| Formula | Space group | Case | Method | Remark | Oxygen-17 hyperfine interaction tensor eigenvalue closest to zero [MHz] | ¹⁷O HFC principal value A_ii (second largest in magnitude) [MHz] | ¹⁷O A-tensor eigenvalue of largest magnitude [MHz] | Core contribution to the ¹⁷O Fermi contact term [MHz] |
|---|---|---|---|---|---|---|---|---|
| HfO2 | Pca21 | F on O's site next to Sc on Hf's site, charge -1, spin 1/2, on the O site with 3 Hf at a mean 2.10 Å, about C1 symmetry, nucleus: O with 4 Hf at 2.11 to 2.25 Å, 2.25 Å from the atom with the most spin | HSE06 hybrid DFT | this charge is never the stable one; the electron may be partly the host's own | -7.44 | -7.84 | -28.2 | 4.58 |
| α-Al2O3 | R-3c | Ga–Ca complex (Ga_Al–Ca_Al), charge 0, spin 1/2, about C1 symmetry, nucleus: O with 2 Al at 1.87 to 1.93 Å, 1 Ga at 1.93 Å and 1 Ca at 2.15 Å, 2.18 Å from the atom with the most spin | HSE06 hybrid DFT | - | -0.31 | 0.76 | -183 | 51.2 |
| monoclinic ZrO2 | P2_1/c | substitutional Y impurity at the Zr site, charge +1, spin 1, about C1 symmetry, nucleus: O with 3 Zr at 2.07 to 2.17 Å, 2.66 Å from the atom with the most spin | HSE06 hybrid DFT | a lower, rearranged state exists | 0.16 | 0.25 | -14.8 | 4.19 |